CaAl₂/4H-SiC(0001̄) by r2SCAN with HSE06 band edges (remark: this method failed its lab check) → electron barrier 1.47 eV, hole barrier 1.67 eV
TiCu₂Al/SiGe(100) by r2SCAN meta-GGA → interface energy 1.14 J/m²
cubic CoSi₂(110)/cubic K₂Se(111) interface by r2SCAN+rVV10 → shortest distance across 3.16 Å, interface dipole 1.90 eV
orthorhombic Nb₂C(201)/fcc Pd(100) interface by r2SCAN+rVV10 → work of separation 4.59 J/m², shortest distance across 2.08 Å, contact potential -1.29 eV
crystalline Ir on amorphous Al2O3 by r2SCAN meta-GGA (remark: a learned potential made the glass) → work function of the parted electrode 5.530 eV, unrelaxed work of separation 1.315 J/m²
a-HfMgO₃/Ge₇Sn stack by r2SCAN with hybrid band edges (remark: a learned potential made the glass; this method failed its lab check) → electron barrier 3.295 eV, hole barrier 2.852 eV
crystalline MoZrN₂/a-ZrO₂ interface, interfacial oxygen 7 nm⁻² by r2SCAN meta-GGA (remark: a learned potential made the glass; this method failed its lab check) → effective work function 4.670 eV
orthorhombic Co₂Si(001) deposited on trigonal HfS₂(0001) by r2SCAN+rVV10 with HSE06 band edges (remark: this method failed a lab check: a barrier's change between two metals on one substrate) → electron barrier 0.24 eV, hole barrier 1.61 eV
2D heterostructure Mo₀.₅W₀.₅Se₂/SnS₂ by HSE06 with r2SCAN's spin-orbit shift → theoretical lower sheet's gap 2.457 eV, theoretical upper sheet's gap 1.759 eV
cubic CdF₂(111) with a trigonal La₂O₃(0001) overlayer by r2SCAN+rVV10 with HSE06 band edges → valence offset (film less substrate) 1.77 eV, conduction offset (film less substrate) 1.82 eV
cubic AlAs(110) with a tetragonal CdSnP₂(110) overlayer by r2SCAN+rVV10 with HSE06 band edges (remark: not checked against measurements) → valence offset (film less substrate) 0.24 eV, conduction offset (film less substrate) -0.54 eV
NbO/ZnO(0001) by r2SCAN with HSE06 band edges (remark: this method failed its lab check) → electron barrier -0.17 eV, hole barrier 2.67 eV
HfO₂(001) (Pbca)/rhombohedral B(011̄2) interface by r2SCAN+rVV10 → work of separation 2.63 J/m², shortest distance across 1.41 Å, interface dipole 0.09 eV
InGaSb (In fraction 0.75)–In₀.₄₃₇₅Al₀.₄₃₇₅Ga₀.₁₂₅Sb heterointerface, coherently strained to (001)-oriented In₀.₆₂₅Ga₀.₃₇₅Sb by HSE06+SOC → electron barrier from the first layer into the second 0.507 eV, hole barrier from the first layer into the second 0.195 eV, theoretical first layer's gap 0.102 eV, theoretical second layer's gap 0.805 eV
P63/mmc Cr2AlC(0001) on R3m GeTe(11-20) by r2SCAN+rVV10 (remark: this method failed a lab check: work of separation) → work of separation 2.90 J/m²
orthorhombic ScAlN₂(100) [wurtzite (11-20)] with a rhombohedral RbLaS₂(101̄4) overlayer by r2SCAN+rVV10 with HSE06 band edges → valence offset (film less substrate) -0.83 eV, conduction offset (film less substrate) -1.61 eV
2D heterostructure SnSe₂/GeH by HSE06 with r2SCAN's spin-orbit shift (remark: unreliable, as it has next to no gap) → theoretical lower sheet's gap 1.952 eV, theoretical upper sheet's gap 1.452 eV
ErAs on GaAs(001) by r2SCAN meta-GGA → interface energy 0.88 J/m²
largely disordered Mg₃Ba/a-Al₂O₃ interface by r2SCAN meta-GGA (remark: a learned potential made the glass) → work function of the parted electrode 2.637 eV, unrelaxed work of separation 2.189 J/m²
MgS0.375Te0.625/ZnSe0.3125Te0.6875 on GaSb(001) by HSE06+SOC → electron barrier from the first layer into the second -0.438 eV, hole barrier from the first layer into the second -0.632 eV, theoretical first layer's gap 2.769 eV, theoretical second layer's gap 1.699 eV
tetragonal NbP(101)/orthorhombic Ta₃N₅(001) interface by r2SCAN+rVV10 → shortest distance across 1.68 Å, interface dipole 1.25 eV
ScGa₂/GaN(101̄0) by r2SCAN with HSE06 band edges (remark: this method failed its lab check) → electron barrier 0.81 eV, hole barrier 2.34 eV
Hf₂Ga/InGaAs₂(001) by r2SCAN with HSE06 band edges (remark: this method failed its lab check) → electron barrier -0.17 eV, hole barrier 0.69 eV
Zn₀.₇₅Cd₀.₂₅S₀.₅Se₀.₅–GaAs heterointerface, coherently strained to (110)-oriented GaAs by HSE06+SOC → hole barrier from the first layer into the second -1.182 eV, theoretical first layer's gap 2.349 eV, theoretical second layer's gap 1.304 eV